crystal	space group	functional	result
K2Ta3O4F9	P-6m2	r2SCAN	net magnetic moment μ 0.0 μ_B/atom
hexagonal LaF3	P63/mmc	G₀W₀@r2SCAN, before the exciton	computed fundamental gap from G0W0 without electron–hole interaction 11.40 eV